First-principles data

Q: What does HISS give for a (101)-oriented surface of tetragonal La5Ga4Al (P4/mmm, No. 123) (14.6 Å film) (remark: doubtful: it includes the strain energy of another functional's geometry)?
A: The surface energy per unit area is 1.15 J/m2.

Q: What does BEEF-vdW give for a (11-20)-oriented surface of hexagonal Ti4C2SSe (P-6m2, No. 187) (8.0 Å film) (remark: doubtful: it includes the strain energy of another functional's geometry)?
A: The surface energy per unit area is 2.05 J/m2.

Task: estimate the GGA-PBEsol result for tetragonal Nb2Au (P4/nmm, No. 129).
Answer: V/N 17.4 A^3/atom

Q: What does r2SCAN+D3(BJ)-ATM give for a sheet of AlPSiS (P3m1) (2 layers)?
A: The cleaving energy is 0.26 J/m2.

Q: What does r2SCAN+D3(BJ) give for tetragonal antimony oxysulfide (P4/nmm, No. 129)?
A: The cell parameter a is 3.830 Å, the lattice parameter c is 13.40 Å, the ρ_calc is 5.467 g/cm3, the ⟨d_NN⟩ is 2.413 Å and the Sb–neighbour distance averaged over the 4 closest atoms is 2.453 Å.
Measurements on Sb2OS2 (kermesite, P-1) find a density of 4.68 g/cm³.

Q: What does r2SCAN+D3(BJ)-ATM give for a neutral H interstitial in CaSc2In9 (P4/mmm) (24-atom cell)?
A: The density of electronic states g(E) within roughly 0.4 eV on either side of the Fermi level is 0.413 states/eV per atom.

Task: estimate the HSE result for tetragonal Pt2Ag (I41/amd, No. 141).
Answer: calculated band gap 0.00 eV

Q: What does HSE give for tetragonal Pd5CuSe8 (I-4m2, No. 119)?
A: The density of electronic states g(E) within roughly 0.4 eV on either side of the Fermi level is 0.355 states/eV per atom.

Task: estimate the BLYP result for neutral Se on the Te site (site 1 of 3) in monoclinic Pb4SeTe3 (Pm, No. 6) (32-atom cell, from the pure elements) (remark: doubtful: it includes the strain energy of another functional's geometry).
Answer: defect formation energy -0.44 eV

Q: What does r²SCAN give for a (010)-oriented surface of monoclinic Cs3IrF6 (C2/m, No. 12) (12.8 Å film)?
A: The surface energy per unit area is 0.28 J/m2.

Q: What does r²SCAN give for Hf6FeCo2N6 (Fmmm)?
A: The formation energy is -1.61 eV/atom.

Q: What does SevenNet-l3i5 (machine-learned potential) give for the (001) surface of Pt3Ag2 (I4/mmm) (10.1 Å film)?
A: The surface energy per unit area is 1.03 J/m2.